First-principles data

## TaNi2Ga on GaN(0001)
r2SCAN meta-GGA results
interface energy: 1.86 J/m²